Computed values

Formula  System  Method  Remark  Result
reaction CH₂C* → CH₂* + C* on Al/Cu-terminated θ-CuAl₂(101)  -  r2SCAN+rVV10//rev-vdW-DF2  not checked against measurements; the surface itself rearranges  reaction energy with each species adsorbed separately 0.37 eV
reaction Al(N(CH3)2)2(CH3O)* → Al(N(CH3)2)2* + CH3O* on Al-terminated D023-ZrAl3(110)  -  r2SCAN+rVV10//rev-vdW-DF2  this method puts whole depositions too far uphill  reaction energy with each species adsorbed separately 0.16 eV
SiOₓ (amorphous, x = 1.75, cell formula Si₄₀O₇₀)  reaction Si-O + H2 → Si-H + H-O of one molecule with one Si-O bond, at one 1.65 Å bond picked for a low transition state, with the attacked Si bonded to 3 O and 1 Si, and the leaving O to 2 Si at an angle of 135° to the bond  rev-vdW-DF2 on r2SCAN+rVV10 geometries  the same calculation in r2SCAN+rVV10 missed its lab check on reaction energies; the glass is a bond-switching model  reaction energy relative to the gas-phase molecule and the pristine glass (negative = exothermic) 0.58 eV
SiH₂I₂(ads) → SiH₂I(ads) + I(ads) on Si-terminated TaSi₂(10-12), CH₃-precovered at 7.9 nm⁻²  1.53 nm² cell  optB88-vdW//rev-vdW-DF2  not checked against measurements; the surface itself rearranges; an adsorbed state may be short-lived; it may split as it lands; the layer rearranges into a higher form than its reference, and a lower one may exist; the layer has a lower arrangement that the search missed  reaction energy with each species adsorbed separately -0.32 eV
the reaction CH3C(CH2)(CH3)NH2* → CH3C(CH)(CH3)NH2* + H* on W(110)  -  RPBE//rev-vdW-DF2  not checked against measurements  reaction energy with each species adsorbed separately -0.62 eV
reaction Hf(HN(CH3)2)(N(CH3)2)2CpN* → Hf(N(CH3)2)2CpN* + HN(CH3)2* on Hf/N-terminated HfN(100)  -  r2SCAN+rVV10//rev-vdW-DF2  this method puts whole depositions too far uphill  reaction energy with each species adsorbed separately -0.40 eV
the reaction SiH3CH3* → CH3* + SiH3* on Si-terminated C54-TiSi2(111) precovered with 3.7 N(CH3)2 per nm²  1.36 nm² cell  r2SCAN+rVV10//rev-vdW-DF2  not checked against measurements  reaction energy with each species adsorbed separately 0.39 eV
reaction Ir(MeCp)* → Ir* + (MeCp)* on Ir(100)  -  rev-vdW-DF2  this method puts whole depositions too far uphill  reaction energy with each species adsorbed separately -0.06 eV
a-SiC:H with 42 at.% H (modeled as Si₄₀C₄₄H₆₀)  reaction Si-Si + CH3OH → Si-OCH3 + H-Si of one molecule with one Si-Si bond, at one 2.4 Å bond picked for a low transition state and for a low product, with the attacked Si bonded to 3 C and 1 Si, and the leaving Si to 3 C and 1 Si at angles of 96°, 101° and 118° to the bond  rev-vdW-DF2 on r2SCAN+rVV10 geometries  the same calculation in r2SCAN+rVV10 missed its lab check on reaction energies; the glass is a bond-switching model  reaction energy relative to the gas-phase molecule and the pristine glass (negative = exothermic) -0.12 eV
BPSG with an atomic ratio B:P:Si = 3:2:14 (modeled as Si₂₈B₆P₄O₇₅)  reaction B-O + CH3OH → B-OCH3 + H-O of one molecule with one B-O bond, at one 1.38 Å bond picked for a low transition state, with the attacked B bonded to 3 O, and the leaving O to 1 B and 1 Si at an angle of 127° to the bond  r2SCAN on r2SCAN+rVV10 geometries  the same calculation in r2SCAN+rVV10 missed its lab check on reaction energies; the glass is a bond-switching model  reaction energy relative to the gas-phase molecule and the pristine glass (negative = exothermic) -0.32 eV
the reaction HI* → H* + I* on Mo(110) precovered with 6.2 Br per nm²  1.12 nm² cell  RPBE//rev-vdW-DF2  not checked against measurements  reaction energy with each species adsorbed separately -2.13 eV
CH₂C(O)CHC(O)O(a) → CHC(O)CHC(O)O(a) + H(a) on the Rh(100) facet  -  rev-vdW-DF2  not checked against measurements  reaction energy with each species adsorbed separately 0.27 eV
dissociation of adsorbed CH₃CHCHC into adsorbed CH₃CCHC and H on the Co/Si-terminated CoSi₂(110) surface  -  r2SCAN+rVV10//rev-vdW-DF2  not checked against measurements  reaction energy with each species adsorbed separately 0.12 eV
fluorinated bixbyite In2O3(111), with 3.4 F per nm²  ligand transfer F* + GaCl3 → Cl* + GaFCl2, which hands Cl to a top In atom (originally bonded to 3 O and 3 F), 1.78 nm² cell  rev-vdW-DF2//r2SCAN+rVV10  not checked against measurements  energy of the separated products relative to the separated reactants -0.02 eV; reaction energy to the adsorbed products, referenced to the separated reactants, excluding desorption -1.84 eV; energy of the desorbed gaseous product relative to its adsorbed state 1.82 eV
SiHN(CH₃)₂(a) → N(CH₃)₂(a) + SiH(a), Ti₅Si₃(0001), Si/Ti termination  -  optB88-vdW//rev-vdW-DF2  not checked against measurements; the program warned about an electronic state  reaction energy with each species adsorbed separately 0.04 eV
reaction Ru(dmbd)(CO)* → Ru(CO)* + dmbd* on Al/Ru-terminated RuAl(110)  dmbd: 2,3-dimethylbutadiene  optB88-vdW//rev-vdW-DF2  this method puts whole depositions too far uphill  reaction energy with each species adsorbed separately 0.53 eV